We ran rev-vdW-DF2 on CNC(CH3)NC adsorbed on the Ni (111) facet (remark: this method missed its lab check) and found that its formation energy relative to CH$_{4}$(g), NH$_{3}$(g) and H$_{2}$(g) is 4.92 eV.
We ran optB88-vdW//rev-vdW-DF2 on CH3CH adsorbed on Cu(111) (remark: the same calculation in rev-vdW-DF2 missed its lab check) and found that its energy of formation from CH$_{4}$(g) and H$_{2}$(g) is 2.48 eV.
We ran HSE06 on interstitial hydrogen close to the interface of SiO$_{2}$ with the (001) face of silicon (model 3) (5.6 Å into the amorphous SiO2 from interface 1, bonded to 1 O at charge +1, bonded to 1 Si at charge -1, Fermi level at the VBM of Si, against H2 molecules) (remark: one site in one model; not checked against measurements) and found that its formation energy of the defect with charge q = +1 is 0.81 eV.
When CCHCHC on the Si-terminated C49-TiSi$_{2}$(021) surface (a < c < b) is calculated with r2SCAN+rVV10//rev-vdW-DF2 (remark: the same calculation in rev-vdW-DF2 missed its lab check), the energy of formation from CH$_{4}$(g) and H$_{2}$(g) is 5.29 eV.
When fluorine interstitial (F_i) in amorphous In-Zn oxide with In:Zn = 1:2 (fluoride site in the -1 state, F–cation distances 1.98 Å (Zn), 2.03 Å (Zn), 2.22 Å (In), E$_{F}$ at the CB edge, w.r.t. ½F$_{2}$) is calculated with DD-PBE0 (remark: a learned potential made the glass; not checked against measurements; one site in one model), the formation energy at charge -1 is -3.18 eV.
When an H2O impurity (one molecule, intact or as two OH) in amorphous 10:1:1 In-Ga-Zn oxide (at a site beside a void where it rests at charge 0 as two hydroxyls, with O bonded to In at 2.15 Å, In at 2.17 Å, and O bonded to In at 2.22 Å, In at 2.23 Å, In at 2.25 Å, Fermi level at the conduction band minimum, against water vapour) is calculated with HSE06 (remark: a learned potential made the glass; not checked against measurements, and a related check on crystals missed; without dispersion; one site in one model), the formation energy at charge 0 is -1.44 eV.
When a-In-Ga-Zn-O (In:Ga:Zn = 2:1:1) containing an O_i defect (at a site where it rests at charge 0 as a peroxide ion, with O bonded to In at 2.25 Å, In at 2.27 Å, In at 2.28 Å, and O bonded to In at 2.15 Å, In at 2.59 Å, Fermi level at the conduction band minimum, against ½O2) is calculated with HSE06 (relaxed in HSE06) (remark: a learned potential made the glass; not checked against measurements, and a related check on crystals missed; one site in one model), the formation energy at charge 0 is 1.09 eV.
We ran DD-PBE0 on interstitial F in amorphous In-Ga-Zn oxide (In:Ga:Zn = 5:1:3) (at a site where it rests at charge -1 as a fluoride ion, with F bonded to In at 2.23 Å, Zn at 2.24 Å, In at 2.26 Å, Fermi level at the conduction band minimum, against ½F2) (remark: a learned potential made the glass; not checked against measurements; one site in one model) and found that its formation energy at charge -1 is -3.19 eV.
We ran RPBE//rev-vdW-DF2 on atomic Ni adsorbed on Al/Ni-terminated NiAl(110) precovered with 5.3 Al(CH3) per nm² (0.94 nm² surface supercell) (remark: the same calculation in rev-vdW-DF2 missed its lab check on clean surfaces) and found that its ΔE$_{f}$ (reference: Ni(s)) is -0.50 eV and its weakening of adsorption relative to the clean surface (positive if weaker) is -1.36 eV.
We ran optB88-vdW//rev-vdW-DF2 on HCO(ads) on Al$_{3}$Sc(111) with Al/Sc termination (remark: the same calculation in rev-vdW-DF2 missed its lab check) and found that its formation energy relative to CH$_{4}$(g), H$_{2}$O(g) and H$_{2}$(g) is 0.82 eV.
We ran rev-vdW-DF2 on Ta(CH$_{2}$)(CH$_{3}$) on the Al-terminated (110) surface of Al$_{3}$Ta (remark: this method missed its lab check) and found that its formation energy relative to Ta(s), CH$_{4}$(g) and H$_{2}$(g) is 2.13 eV.
When interstitial Cl in amorphous In-Ga-Zn oxide (In:Ga:Zn = 1:3:2) (at a site where it rests at charge -1 as a chloride ion, with Cl bonded to Ga at 2.40 Å, Zn at 2.68 Å, Fermi level at the conduction band minimum, against ½Cl2) is calculated with HSE06 (remark: a learned potential made the glass; not checked against measurements; one site in one model), the formation energy at charge -1 is -0.96 eV.
We ran rev-vdW-DF2 on Al(CH3CH(CH2)CH3)F adsorbed on Al-terminated γ-TiAl(110) (remark: this method missed its lab check) and found that its formation energy w.r.t. Al(s) + CH$_{4}$(g) + HF(g) + H$_{2}$(g) is -0.27 eV.
We ran rev-vdW-DF2 on Ti(CH$_{3}$)Br$_{3}$ on the Al-terminated (110) surface of Al$_{3}$Ti (remark: this method missed its lab check) and found that its formation energy w.r.t. Ti(s) + HBr(g) + CH$_{4}$(g) + H$_{2}$(g) is -5.22 eV.
We ran RPBE//rev-vdW-DF2 on MoI$_{2}$ on the Si-terminated (110) surface of Mo$_{3}$Si (remark: the same calculation in rev-vdW-DF2 missed its lab check) and found that its formation energy relative to Mo(s), HI(g) and H$_{2}$(g) is -1.99 eV.
We ran rev-vdW-DF2 on SiHOC(CH3)(CHC(CH3)(O)) adsorbed on Ir(211) (remark: this method missed its lab check) and found that its energy of formation from CH$_{4}$(g), H$_{2}$O(g), SiH$_{4}$(g) and H$_{2}$(g) is 0.89 eV.
We ran optB88-vdW//rev-vdW-DF2 on Mo(CH3NCH2)(N(CH3)2)3 adsorbed on Si-terminated hexagonal MoSi2(10-11) (remark: the same calculation in rev-vdW-DF2 missed its lab check; some starts fell apart, so it may be short-lived) and found that its formation energy w.r.t. Mo(s) + CH$_{4}$(g) + NH$_{3}$(g) + H$_{2}$(g) is 6.39 eV.
We ran RPBE//rev-vdW-DF2 on the cyclo-CH$_{2}$CH$_{2}$CH$_{2}$CH$_{2}$CH adsorption structure on CoSi(100) with Co/Si surface termination (remark: the same calculation in rev-vdW-DF2 missed its lab check) and found that its energy of formation from CH$_{4}$(g) and H$_{2}$(g) is 4.88 eV.
When Mo(HI)(NH)I3 adsorbed on Mo/N-terminated β-Mo2N(001) is calculated with rev-vdW-DF2 (remark: this method missed its lab check; the program warned about an electronic state; some starts fell apart, so it may be short-lived), the formation energy w.r.t. Mo(s) + HI(g) + NH$_{3}$(g) + H$_{2}$(g) is -6.45 eV.
When the N_O defect in a-In-Zn-O (In/Zn = 1/5) (fourfold oxygen site, Zn–O bonds of 1.94, 1.96, 1.96 and 2.03 Å before substitution, ε$_{F}$ at the CBM, ½N$_{2}$ and ½O$_{2}$ as references) is calculated with HSE06 (relaxed in HSE06) (remark: a learned potential made the glass; not checked against measurements, and a related check on crystals missed; one site in one model), the formation energy at charge +1 is 5.71 eV, the formation energy at charge 0 is 4.91 eV and the formation energy at charge -1 is 4.07 eV.
We ran optB88-vdW//rev-vdW-DF2 on W(CH$_{3}$NCH$_{2}$) adsorbed on the W (110) facet (remark: the same calculation in rev-vdW-DF2 missed its lab check) and found that its formation energy w.r.t. W(s) + CH$_{4}$(g) + NH$_{3}$(g) + H$_{2}$(g) is 1.88 eV.
When a-InGaZnO (In:Ga:Zn = 1:1:4) with one O atom replaced by N (fourfold oxygen site, Zn–O bonds of 1.99, 2.03, 2.04 and 2.09 Å before substitution, ε$_{F}$ at the CBM, ½N$_{2}$ and ½O$_{2}$ as references) is calculated with DD-PBE0 (remark: a learned potential made the glass; not checked against measurements, and a related check on crystals missed; a single hole may be bound too weakly; one site in one model), the formation energy at charge 0 is 4.68 eV.
When (O$_{2}$)_i in amorphous In–Ga–Zn–O (In:Ga:Zn = 3:1:2) (site: beside a void, species at charge 0: triplet O$_{2}$, metal bonds: Zn at 2.45 Å for one O and none for the other, Fermi level: CBM, reference: O$_{2}$ gas) is calculated with HSE06 (relaxed in HSE06) (remark: a learned potential made the glass; not checked against measurements, and a related check on crystals missed; without dispersion; one site in one model; includes a lasting rearrangement of the glass), the formation energy at charge -1 is 0.96 eV.
We ran RPBE//rev-vdW-DF2 on cyclo-[C(CH(CH$_{3}$)$_{2}$)CHCH$_{2}$C(CH$_{3}$)CHCH] on Ru(10-11) (remark: the same calculation in rev-vdW-DF2 missed its lab check) and found that its energy of formation from CH$_{4}$(g) and H$_{2}$(g) is 9.65 eV.